First-principles data

Calculations on trigonal Mg5HgSe4Te2 (P3m1) with SCAN0 yield a theoretical E_gap of 2.18 eV.